When Cd2BeS2Se (space group #44) is calculated with PBEsol (remark: doubtful), the total (electronic + ionic) dielectric constant is 10.0.